Computed values

1. AcScO$_3$ (Imma, No. 74), Sr-for-Ac substitution, 1 in every 8 substituted: HSE06 (remark: doubtful: it includes the strain energy of another functional's geometry) ΔE$_{sub}$ 4.6 eV
2. Ga$_3$AlSiO$_8$ (Cm, No. 8), S-for-O substitution (site 2 of 8), 1 in every 16 substituted: SevenNet-0 (machine-learned potential) ΔE$_{sub}$ 4.5 eV
3. calcium iridate (Cmcm, No. 63), S-for-O substitution (4-fold site), 1 in every 18 substituted: PBEsol ΔE$_{sub}$ 3.2 eV
4. AgCu$_2$ (Fd$\bar{3}$m, No. 227), In-for-Ag substitution, 1 in every 8 substituted: LDA (remark: doubtful: it includes the strain energy of another functional's geometry) ΔE$_{sub}$ -0.3 eV